Calculated properties

Compound; Case; Functional; Remark; Result
a-InZnO (In:Zn = 2:1); "O atom (bonded to 3 In; 2.89 Å from the defect) at an O vacancy (charge 0; the missing O was bonded to 3 In; nearest metals In at 1.3 Å, In at 1.7 Å, In at 3.4 Å, Zn at 3.5 Å and In at 3.5 Å)"; r2SCAN; "such values missed their lab check; a learned potential made the glass; the structure isn't a minimum in HSE06; it may ionize in a larger cell; includes a lasting rearrangement of the glass"; "quadrupole coupling C_Q of ¹⁷O 3.95 MHz; field-gradient asymmetry η 0.64"
amorphous In-Ga-Zn-O (In:Ga:Zn = 1:3:2); "O atom (bonded to 1 Ga and 3 Zn; 2.83 Å from the defect) at an O vacancy holding one H (charge -1; as H on metal; the missing O was bonded to 2 Ga and 2 Zn; nearest metals Ga at 1.8 Å, Zn at 2.2 Å, Ga at 2.4 Å, Zn at 3.3 Å and Ga at 3.6 Å)"; LAK on r2SCAN geometries; "such values missed their lab check; a learned potential made the glass; metals trap two of the electrons, and in HSE06 such forms are almost never as stable as charge +1"; quadrupole coupling C_Q of ¹⁷O 2.38 MHz
amorphous In-Ga-Zn-O (In:Ga:Zn = 2:3:1); "O atom (bonded to 1 In and 2 Ga; 2.72 Å from the defect) at interstitial H (charge -1; as H on metal; nearest metals Ga at 1.6 Å, In at 1.9 Å, Ga at 2.9 Å, In at 3.3 Å and Ga at 3.4 Å)"; r2SCAN; "such values missed their lab check; a learned potential made the glass; usually not the lowest form at this charge; includes a lasting rearrangement of the glass"; "quadrupole coupling C_Q of ¹⁷O -3.17 MHz; field-gradient asymmetry η 0.89"
amorphous In-Ga-Zn-O (In:Ga:Zn = 1:4:1); "O atom (bonded to 2 In, 1 Ga and 1 Zn; 3.21 Å from the defect) at interstitial H (charge -1; as H on metal; nearest metals In at 1.9 Å, Ga at 1.9 Å, Zn at 2.6 Å, Ga at 2.8 Å and Zn at 3.1 Å)"; r2SCAN; "such values missed their lab check; a learned potential made the glass; usually not the lowest form at this charge; includes a lasting rearrangement of the glass"; "quadrupole coupling C_Q of ¹⁷O -2.43 MHz; field-gradient asymmetry η 0.48"
a-GaZnO (Ga:Zn = 1:2); "O atom (bonded to 1 Ga and 2 Zn; 2.77 Å from the defect) at interstitial H (charge -1; as a hydroxyl; nearest metals Ga at 2.5 Å, Zn at 2.6 Å, Ga at 2.7 Å, Zn at 2.7 Å and Zn at 2.7 Å)"; r2SCAN; "such values missed their lab check; a learned potential made the glass; metals trap two of the electrons, and in HSE06 such forms are almost never as stable as charge +1"; "quadrupole coupling C_Q of ¹⁷O 4.04 MHz; field-gradient asymmetry η 0.39"
a-InZnO (In:Zn = 1:1); "O atom (bonded to 2 In and 1 Zn; to 3 In and 1 Zn without the defect; 3.04 Å from the defect) at an O vacancy holding one H (charge -1; as H on metal; the missing O was bonded to 3 In; nearest metals In at 2.1 Å, In at 2.2 Å, In at 2.3 Å, Zn at 3.1 Å and Zn at 3.2 Å)"; HSE06 on r2SCAN geometries; "such values missed their lab check; a learned potential made the glass; it may ionize in a larger cell; metals trap two of the electrons, and in HSE06 such forms are almost never as stable as charge +1"; quadrupole coupling C_Q of ¹⁷O 1.70 MHz
amorphous In-Ga-Zn-O (In:Ga:Zn = 1:3:6); O atom (bonded to 1 Ga and 3 Zn at 1.94 to 2.22 Å), non-defective cell, melt-quench realization 5; r2SCAN; "such values missed their lab check; a learned potential made the glass"; "quadrupole coupling C_Q of ¹⁷O 3.21 MHz; field-gradient asymmetry η 0.63"
a-InZnO (In:Zn = 1:3); "O atom (bonded to 1 In and 2 Zn; 3.28 Å from the defect) at an O vacancy with one H 3.2 Å away (charge -1; as H on metal; the missing O was bonded to 4 Zn; the metals nearest to the vacant site are Zn at 1.5 Å, Zn at 1.6 Å, Zn at 2.0 Å, Zn at 2.7 Å and Zn at 3.2 Å)"; HSE06 on r2SCAN geometries; "such values missed their lab check; a learned potential made the glass; it may ionize in a larger cell; metals trap two of the electrons, and in HSE06 such forms are almost never as stable as charge +1"; quadrupole coupling C_Q of ¹⁷O 5.67 MHz